Calculated properties

AlTa3N6 (No. 62) by r2SCAN -> mass density 9.40 g/cc, energy relative to competing phases 132 meV atom⁻¹, cohesion energy 6.83 eV atom⁻¹
Sr3RuO5 (P4/mbm) by r2SCAN -> mass density 5.59 g/cc, energy relative to competing phases 12 meV atom⁻¹
MoF3 (No. 63) by r²SCAN+U -> mass density 3.68 g/cc, energy relative to competing phases 15 meV atom⁻¹ [experiment: MoF3 (VF3 type, rhombohedral, R-3c): density = 4.64 g/cm³ (powder, directly observed density, not X-ray)]
Ag2TeO2 (No. 164) by r²SCAN+rVV10 -> mass density 6.32 g/cc, energy relative to competing phases 243 meV atom⁻¹, cohesion energy 3.34 eV atom⁻¹
Bi4O2(SO4)S3 (No. 2) by r²SCAN+rVV10 -> mass density 6.93 g/cc, energy relative to competing phases 62 meV atom⁻¹, cohesion energy 3.92 eV atom⁻¹
Ge2MoS7 (C2/m) by r²SCAN+rVV10 -> mass density 3.49 g/cc, energy relative to competing phases 194 meV atom⁻¹, cohesion energy 3.91 eV atom⁻¹
Cr2WO5 (No. 15) by r²SCAN+U -> mass density 7.14 g/cc, energy relative to competing phases 77 meV atom⁻¹
Ti2V11Al3 (No. 221) by r2SCAN -> mass density 5.19 g/cc, energy relative to competing phases -14 meV atom⁻¹, cohesion energy 4.70 eV atom⁻¹